Calculated properties

Within r2SCAN+rVV10, RbKSe<sub>3</sub> (space group Cmc2<sub>1</sub>) is found to have a distance to the next valence band of 0.12 eV.
Within r2SCAN+rVV10, K<sub>3</sub>TeCl (space group P2<sub>1</sub>/m) is found to have a volume of 38.9 Å³/atom.
LaMg<sub>6</sub>Sn<sub>6</sub> (space group Immm) was studied in DFT-r2SCAN, where its electrons per atom (filled shells, Sn 5p) equals 3.4 and its band centre from the Fermi level (filled shells, Sn 5p) equals -2.49 eV.
Within r2SCAN+rVV10, Ni<sub>3</sub>IrTe<sub>8</sub> (space group C2/m) is found to have a width of hyperbolic range of 0.00 eV and a mean interband ε2 from 800 to 2500 nm of 40.
Within r2SCAN+rVV10, Rb<sub>5</sub>Br<sub>4</sub>Cl (space group I4/mmm) is found to have a field gradient Vzz (Cl) of -0.43 ×10²¹ V/m², a field gradient's asymmetry (Cl) of 0.00, a quadrupole coupling size (Cl) of 0.843 MHz and a highest NQR line (Cl) of 0.422 MHz.
La<sub>2</sub>AgGa<sub>2</sub> (space group C2/m) was studied in DFT-r2SCAN, where its resistivity times mean free path along worst axis equals 39.7 ×10⁻¹⁶ Ω m².
Within DFT-r2SCAN, discandium carbide (space group P6<sub>3</sub>/mmc) is found to have an absorption of a small sphere in water (400 to 700 nm) of 15 μm²/μm³ and an absorption of a small sphere in water (700 to 1350 nm) of 5.9 μm²/μm³.
Y<sub>2</sub>Cu<sub>3</sub>AgGe<sub>4</sub> (space group P-4m2) was studied in DFT-r2SCAN, where its plasma frequency equals 4.47 eV, its rms Fermi velocity equals 6.05 ×10⁵ m/s, its resistivity times mean free path equals 16.0 ×10⁻¹⁶ Ω m², its lowest plasma frequency equals 4.07 eV, its highest plasma frequency equals 4.66 eV and its resistivity times mean free path along best axis equals 15.0 ×10⁻¹⁶ Ω m².